Relaxed structures from a DFT study of RuO4 adsorbed on Ru(10-15) precovered with 8.9 NH per nm²

They can include metastable forms and reference structures, such as a clean host or a free molecule. Learned potentials proposed many of the starting structures, and made any amorphous part.

A slab (H12N12O4Ru81), relaxed in rev-vdW-DF2 with the first 40 atoms held:
109
Lattice="12.5651 0 0 -1.1695 10.7792 0 0 0 22.5" pbc="T T F"
Ru 6.883 0.747 6
Ru 6.591 3.442 6
Ru 6.299 6.136 6
Ru 6.006 8.831 6
Ru 0.308 0.034 6.134
Ru 0.016 2.728 6.134
Ru -0.276 5.423 6.134
Ru -0.569 8.118 6.134
Ru 4.544 1.856 6.804
Ru 4.252 4.551 6.804
Ru 3.96 7.246 6.804
Ru 3.667 9.941 6.804
Ru 10.535 1.143 6.937
Ru 10.242 3.838 6.937
Ru 9.95 6.533 6.937
Ru 9.657 9.227 6.937
Ru 2.498 0.271 7.607
Ru 2.205 2.966 7.607
Ru 1.913 5.661 7.607
Ru 1.621 8.355 7.607
Ru 8.196 2.252 7.741
Ru 7.903 4.947 7.741
Ru 7.611 7.642 7.741
Ru 7.318 10.337 7.741
Ru 0.159 1.381 8.411
Ru -0.134 4.075 8.411
Ru -0.426 6.77 8.411
Ru -0.718 9.465 8.411
Ru 6.149 0.667 8.544
Ru 5.857 3.362 8.544
Ru 5.564 6.057 8.544
Ru 5.272 8.752 8.544
Ru 10.385 2.49 9.214
Ru 10.092 5.185 9.214
Ru 9.8 7.88 9.214
Ru 9.508 10.574 9.214
Ru 3.81 1.777 9.348
Ru 3.518 4.471 9.348
Ru 3.225 7.166 9.348
Ru 2.933 9.861 9.348
Ru 8.326 0.896 9.976
Ru 8.059 3.597 10.023
Ru 7.77 6.29 10.018
Ru 7.472 9.004 9.97
Ru 1.456 2.856 10.097
Ru 1.19 5.583 10.123
Ru 0.88 8.296 10.098
Ru 1.734 0.184 10.164
Ru 5.954 2.024 10.833
Ru 5.675 4.709 10.831
Ru 5.401 7.387 10.792
Ru 5.09 10.095 10.795
Ru 12.007 1.312 10.946
Ru 11.658 3.991 10.93
Ru 11.38 6.677 10.939
Ru 11.122 9.388 10.907
Ru 3.693 3.149 11.645
Ru 3.386 5.797 11.563
Ru 3.963 0.435 11.662
Ru 9.64 2.415 11.729
Ru 9.324 5.099 11.704
Ru 9.029 7.813 11.705
Ru 3.108 8.49 11.676
Ru 8.786 10.486 11.858
Ru 1.262 4.302 12.417
Ru 1.019 6.837 12.447
Ru 7.548 0.849 12.469
Ru 1.566 1.556 12.534
Ru 7.29 3.523 12.547
Ru 7.047 6.235 12.539
Ru 6.63 8.885 12.469
Ru 0.717 9.533 12.6
N 9.34 1.097 13.216
Ru 11.787 2.704 13.219
Ru 11.162 8.039 13.18
N 2.895 0.301 13.34
N 2.56 3.104 13.292
Ru 11.621 5.336 13.265
N 9.385 9.12 13.343
Ru 10.986 10.64 13.273
Ru 5.417 1.944 13.416
Ru 5.058 4.702 13.4
Ru 4.845 7.357 13.365
N 2.052 8.253 13.354
Ru 4.593 10.023 13.389
N 0.925 5.537 13.956
H 9.642 1.216 14.193
N 0.362 1.438 14.2
Ru 9.219 5.114 14.249
H 8.856 8.996 14.217
H 3.281 0.35 14.295
H 2.931 3.159 14.252
O 8.089 3.631 14.339
O 7.883 6.431 14.302
H 2.356 8.258 14.336
N -0.397 9.37 14.302
N 5.837 8.786 14.358
O 10.863 3.91 14.537
O 10.649 6.566 14.537
N 5.075 3.3 14.744
N 5.478 0.532 14.788
N 4.838 6.064 14.773
H 1.289 5.561 14.916
H 0.772 1.465 15.143
H 6.252 8.761 15.296
H -0.025 9.396 15.261
H 5.385 6.111 15.644
H 5.977 0.594 15.684
H 5.418 3.35 15.711

A slab (H12N12O4Ru81), relaxed in rev-vdW-DF2 with the first 40 atoms held:
109
Lattice="12.5651 0 0 -1.1695 10.7792 0 0 0 22.5" pbc="T T F"
Ru 6.883 0.747 6
Ru 6.591 3.442 6
Ru 6.299 6.136 6
Ru 6.006 8.831 6
Ru 0.308 0.034 6.134
Ru 0.016 2.728 6.134
Ru -0.276 5.423 6.134
Ru -0.569 8.118 6.134
Ru 4.544 1.856 6.804
Ru 4.252 4.551 6.804
Ru 3.96 7.246 6.804
Ru 3.667 9.941 6.804
Ru 10.535 1.143 6.937
Ru 10.242 3.838 6.937
Ru 9.95 6.533 6.937
Ru 9.657 9.227 6.937
Ru 2.498 0.271 7.607
Ru 2.205 2.966 7.607
Ru 1.913 5.661 7.607
Ru 1.621 8.355 7.607
Ru 8.196 2.252 7.741
Ru 7.903 4.947 7.741
Ru 7.611 7.642 7.741
Ru 7.318 10.337 7.741
Ru 0.159 1.381 8.411
Ru -0.134 4.075 8.411
Ru -0.426 6.77 8.411
Ru -0.718 9.465 8.411
Ru 6.149 0.667 8.544
Ru 5.857 3.362 8.544
Ru 5.564 6.057 8.544
Ru 5.272 8.752 8.544
Ru 10.385 2.49 9.214
Ru 10.092 5.185 9.214
Ru 9.8 7.88 9.214
Ru 9.508 10.574 9.214
Ru 3.81 1.777 9.348
Ru 3.518 4.471 9.348
Ru 3.225 7.166 9.348
Ru 2.933 9.861 9.348
Ru 8.339 0.89 10.029
Ru 8.029 3.602 10.004
Ru 7.757 6.307 10.029
Ru 7.447 8.978 10.014
Ru 1.77 0.19 10.11
Ru 1.469 2.898 10.105
Ru 1.2 5.58 10.104
Ru 0.931 8.296 10.134
Ru 5.996 2.008 10.835
Ru 5.711 4.714 10.801
Ru 5.407 7.403 10.787
Ru 5.12 10.099 10.803
Ru 11.964 1.312 10.938
Ru 11.689 3.99 10.949
Ru 11.379 6.659 10.902
Ru 11.115 9.38 10.872
Ru 3.971 0.404 11.632
Ru 3.664 3.141 11.649
Ru 9.651 2.402 11.656
Ru 9.362 5.126 11.665
Ru 3.295 5.844 11.686
Ru 9.114 7.789 11.738
Ru 3.031 8.517 11.728
Ru 8.811 10.498 11.734
Ru 0.947 6.904 12.309
Ru 1.224 4.251 12.356
Ru 1.598 1.558 12.465
Ru 0.68 9.585 12.451
Ru 7.738 0.918 12.607
Ru 7.147 6.151 12.576
Ru 6.777 8.914 12.578
Ru 7.326 3.498 12.792
Ru 11.789 2.628 13.248
Ru 11.579 5.366 13.237
Ru 11.281 8.043 13.234
Ru 10.941 10.664 13.238
N 2.886 0.268 13.258
N 2.523 3.117 13.321
Ru 5.012 4.627 13.297
N 9.424 9.18 13.278
Ru 5.34 1.974 13.361
Ru 4.716 7.319 13.376
Ru 4.524 10.026 13.429
N 3.512 5.783 13.747
N 3.241 8.579 13.742
O 8.377 2.246 14.035
O 8.084 5.033 13.989
N 6.606 7.463 13.968
N 6.416 10.283 13.993
N 0.474 1.387 14.101
N 0.068 6.82 14.087
H 3.276 0.323 14.221
Ru 9.657 3.813 14.156
H 8.892 9.115 14.154
N -0.35 9.477 14.234
H 2.862 3.104 14.291
H 2.695 5.745 14.37
H 2.474 8.478 14.42
N 6.057 3.46 14.455
N 5.103 0.65 14.753
O 10.898 2.616 14.917
O 10.645 5.258 14.88
H 7.021 7.441 14.908
H 6.809 10.444 14.931
H 0.794 1.441 15.076
H 0.251 6.856 15.098
H 0 9.538 15.199
H 6.578 3.501 15.341
H 5.603 0.75 15.649

A slab (H12N12O4Ru81), relaxed in rev-vdW-DF2 with the first 40 atoms held:
109
Lattice="12.5651 0 0 -1.1695 10.7792 0 0 0 22.5" pbc="T T F"
Ru 6.883 0.747 6
Ru 6.591 3.442 6
Ru 6.299 6.136 6
Ru 6.006 8.831 6
Ru 0.308 0.034 6.134
Ru 0.016 2.728 6.134
Ru -0.276 5.423 6.134
Ru -0.569 8.118 6.134
Ru 4.544 1.856 6.804
Ru 4.252 4.551 6.804
Ru 3.96 7.246 6.804
Ru 3.667 9.941 6.804
Ru 10.535 1.143 6.937
Ru 10.242 3.838 6.937
Ru 9.95 6.533 6.937
Ru 9.657 9.227 6.937
Ru 2.498 0.271 7.607
Ru 2.205 2.966 7.607
Ru 1.913 5.661 7.607
Ru 1.621 8.355 7.607
Ru 8.196 2.252 7.741
Ru 7.903 4.947 7.741
Ru 7.611 7.642 7.741
Ru 7.318 10.337 7.741
Ru 0.159 1.381 8.411
Ru -0.134 4.075 8.411
Ru -0.426 6.77 8.411
Ru -0.718 9.465 8.411
Ru 6.149 0.667 8.544
Ru 5.857 3.362 8.544
Ru 5.564 6.057 8.544
Ru 5.272 8.752 8.544
Ru 10.385 2.49 9.214
Ru 10.092 5.185 9.214
Ru 9.8 7.88 9.214
Ru 9.508 10.574 9.214
Ru 3.81 1.777 9.348
Ru 3.518 4.471 9.348
Ru 3.225 7.166 9.348
Ru 2.933 9.861 9.348
Ru 8.329 0.897 9.974
Ru 8.062 3.603 10.029
Ru 7.774 6.288 10.027
Ru 7.473 9.005 9.966
Ru 1.455 2.872 10.119
Ru 1.163 5.579 10.087
Ru 0.886 8.282 10.119
Ru 1.745 0.189 10.16
Ru 5.962 2.025 10.836
Ru 5.677 4.712 10.841
Ru 5.406 7.379 10.805
Ru 5.096 10.095 10.797
Ru 11.997 1.305 10.941
Ru 11.664 3.997 10.912
Ru 11.38 6.674 10.922
Ru 11.112 9.391 10.898
Ru 3.411 5.806 11.644
Ru 3.972 0.437 11.665
Ru 9.651 2.417 11.729
Ru 3.715 3.133 11.662
Ru 9.363 5.106 11.706
Ru 9.043 7.818 11.705
Ru 3.129 8.514 11.697
Ru 8.793 10.49 11.856
Ru 1.257 4.253 12.414
Ru 0.978 6.886 12.425
Ru 7.569 0.85 12.465
Ru 1.552 1.544 12.527
Ru 6.647 8.886 12.461
Ru 7.308 3.515 12.551
Ru 7.082 6.237 12.562
Ru 0.696 9.547 12.582
N 9.359 1.101 13.22
Ru 11.804 2.755 13.198
Ru 11.546 5.314 13.231
Ru 11.187 8.002 13.168
N 2.89 0.302 13.33
N 2.554 3.046 13.304
N 2.256 5.684 13.305
N 2.018 8.309 13.349
N 9.392 9.132 13.341
Ru 10.968 10.622 13.279
Ru 5.439 1.933 13.426
Ru 5.116 4.67 13.416
Ru 4.877 7.373 13.374
Ru 4.612 10.017 13.394
H 9.66 1.216 14.198
N 0.328 1.435 14.189
H 8.861 9.001 14.214
H 3.276 0.345 14.286
H 2.933 3.102 14.261
Ru 9.16 5.097 14.285
H 2.64 5.732 14.259
H 2.326 8.32 14.33
N -0.404 9.359 14.296
O 8.09 3.587 14.362
O 7.875 6.447 14.353
N 5.88 8.799 14.361
O 10.662 6.543 14.524
O 10.863 3.942 14.563
N 5.45 0.513 14.795
N 5.13 3.287 14.762
N 4.809 6.061 14.778
H 0.744 1.469 15.129
H -0.012 9.365 15.248
H 6.305 8.782 15.295
H 5.358 6.111 15.647
H 5.939 0.574 15.698
H 5.397 3.318 15.753

A slab (H12N12Ru80), relaxed in rev-vdW-DF2 with the first 40 atoms held:
104
Lattice="12.5651 0 0 -1.1695 10.7792 0 0 0 22.5" pbc="T T F"
Ru 6.883 0.747 6
Ru 6.591 3.442 6
Ru 6.299 6.136 6
Ru 6.006 8.831 6
Ru 0.308 0.034 6.134
Ru 0.016 2.728 6.134
Ru -0.276 5.423 6.134
Ru -0.569 8.118 6.134
Ru 4.544 1.856 6.804
Ru 4.252 4.551 6.804
Ru 3.96 7.246 6.804
Ru 3.667 9.941 6.804
Ru 10.535 1.143 6.937
Ru 10.242 3.838 6.937
Ru 9.95 6.533 6.937
Ru 9.657 9.227 6.937
Ru 2.498 0.271 7.607
Ru 2.205 2.966 7.607
Ru 1.913 5.661 7.607
Ru 1.621 8.355 7.607
Ru 8.196 2.252 7.741
Ru 7.903 4.947 7.741
Ru 7.611 7.642 7.741
Ru 7.318 10.337 7.741
Ru 0.159 1.381 8.411
Ru -0.134 4.075 8.411
Ru -0.426 6.77 8.411
Ru -0.718 9.465 8.411
Ru 6.149 0.667 8.544
Ru 5.857 3.362 8.544
Ru 5.564 6.057 8.544
Ru 5.272 8.752 8.544
Ru 10.385 2.49 9.214
Ru 10.092 5.185 9.214
Ru 9.8 7.88 9.214
Ru 9.508 10.574 9.214
Ru 3.81 1.777 9.348
Ru 3.518 4.471 9.348
Ru 3.225 7.166 9.348
Ru 2.933 9.861 9.348
Ru 8.327 0.899 9.976
Ru 8.072 3.596 10.015
Ru 7.781 6.297 10.003
Ru 7.481 9 9.983
Ru 1.463 2.859 10.104
Ru 1.191 5.583 10.143
Ru 0.886 8.289 10.099
Ru 1.737 0.185 10.161
Ru 5.951 2.011 10.824
Ru 5.672 4.715 10.836
Ru 5.396 7.39 10.792
Ru 5.093 10.094 10.796
Ru 12.008 1.302 10.921
Ru 11.659 3.99 10.899
Ru 11.374 6.678 10.905
Ru 11.121 9.401 10.893
Ru 3.39 5.806 11.566
Ru 3.965 0.433 11.651
Ru 3.693 3.155 11.658
Ru 3.108 8.479 11.684
Ru 9.635 2.427 11.77
Ru 9.296 5.1 11.751
Ru 9.02 7.795 11.755
Ru 8.789 10.497 11.862
Ru 7.566 0.847 12.462
Ru 7.277 3.558 12.462
Ru 1.23 4.307 12.453
Ru 7.055 6.18 12.454
Ru 0.961 6.82 12.477
Ru 6.642 8.881 12.478
Ru 1.586 1.553 12.55
Ru 0.723 9.548 12.592
Ru 11.818 2.655 13.131
Ru 11.535 5.313 13.063
Ru 11.19 8.05 13.088
N 2.919 0.3 13.335
N 9.348 1.096 13.253
N 2.565 3.128 13.309
N 2.031 8.229 13.349
Ru 10.995 10.661 13.281
Ru 5.453 1.938 13.415
Ru 5.13 4.692 13.407
Ru 4.875 7.359 13.379
N 9.415 9.133 13.35
Ru 4.586 10.007 13.375
N 0.746 5.515 14.002
H 9.685 1.129 14.225
N 0.382 1.461 14.218
H 8.903 9.089 14.24
H 3.323 0.35 14.285
H 2.916 3.19 14.274
H 2.352 8.238 14.326
N -0.409 9.356 14.29
N 5.842 8.813 14.371
N 5.382 3.315 14.743
N 5.439 0.514 14.783
N 4.926 6.056 14.779
H 1.143 5.547 14.948
H 0.818 1.472 15.15
H -0.004 9.402 15.234
H 6.211 8.841 15.328
H 5.966 0.565 15.665
H 5.64 3.347 15.735
H 5.448 6.112 15.663
